Simulation summary

WSiC2 [P63mc], +1.5% uniaxial strain along [11-20] by PBE => average strain perpendicular to the loading direction -0.361 %